First-principles data

[rev-vdW-DF2//r2SCAN+rVV10] pristine W(110), tetraisopropoxohafnium adsorbed on a full inhibitor layer of (dimethylamino)trimethylsilane (bound by SiMe3(NMe2) → SiC5H14N* + ½ H2; 2.0 per nm²), less one molecule per cell,, 1.48 nm² cell (remark: not checked against measurements): adsorption energy for molecular (undissociated) adsorption, negative if favourable = -1.06 eV
[r2SCAN+rVV10] non-crystalline SiO2 with 4.1 surface OH groups per square nanometer, (cyclopentadienyl)trimethoxohafnium adsorbed on a full inhibitor layer of (dimethylamino)trimethylsilane (bound by SiMe3(NMe2) + H* → SiC3H9* + C2H7N; 2.8 per nm²), 1.45 nm² cell (remark: not checked against measurements; one patch of a glass that a learned potential made; the slab has a lower form): adsorption energy for molecular (undissociated) adsorption, negative if favourable = -0.74 eV
[HSE06-D3(BJ)//r2SCAN+rVV10] non-crystalline Al2O3 with 7.2 surface OH groups per square nanometer, MoO2Cl2 adsorbed on a full inhibitor layer of hexanethiol (bound by HexSH + OH* → C6H13S* + H2O; 4.5 per nm²), 1.11 nm² cell (remark: not checked against measurements; includes a rearrangement of the surface; one patch of a glass that a learned potential made; the slab has a lower form): adsorption energy for molecular (undissociated) adsorption, negative if favourable = -0.74 eV
[ωB97M-V//r2SCAN+rVV10] amorphous HfO2 with 6.7 OH per nm², HfI4 adsorbed on a full inhibitor layer of butylphosphonic acid (bound by BuPO3H2 + OH* → PC4H10O3* + H2O; 3.3 per nm²), less one molecule per cell,, 1.19 nm² cell (remark: not checked against measurements; one patch of a glass that a learned potential made): adsorption energy for molecular (undissociated) adsorption, negative if favourable = -1.87 eV
[r2SCAN+rVV10] bare TiN(100), tricarbonyl(trimethylenemethane)ruthenium adsorbed on a full inhibitor layer of pyridine (bound by pyridine → C5H4N* + ½ H2; 4.5 per nm²), less one molecule per cell,, 1.78 nm² cell (remark: not checked against measurements): adsorption energy for molecular (undissociated) adsorption, negative if favourable = -0.48 eV
[r2SCAN+rVV10] pristine Cu(111), Hf(NO3)4 adsorbed on a full inhibitor layer of acetylacetone (enol) (bound by Hacac → C5H7O2* + ½ H2; 2.7 per nm²), less one molecule per cell,, 1.48 nm² cell (remark: not checked against measurements): adsorption energy for molecular (undissociated) adsorption, negative if favourable = -2.08 eV
[ωB97M-V//r2SCAN+rVV10] non-crystalline Ta2O5 with 4.7 surface OH groups per square nanometer, acetylacetone (enol) adsorbed, 1.27 nm² cell (remark: not checked against measurements; one patch of a glass that a learned potential made; the slab has a lower form): adsorption energy for molecular (undissociated) adsorption, negative if favourable = -1.44 eV
[optB88-vdW//r2SCAN+rVV10] pristine Ru(0001), tricarbonyl(1,3-cyclohexadiene)ruthenium adsorbed on a full inhibitor layer of butanal (bound by butanal → C4H7O* + ½ H2; 3.8 per nm²), less one molecule per cell,, 1.57 nm² cell (remark: not checked against measurements; it binds more strongly between the inhibitors; the inhibitors move aside, over an unknown barrier): adsorption energy for molecular (undissociated) adsorption, negative if favourable = -0.88 eV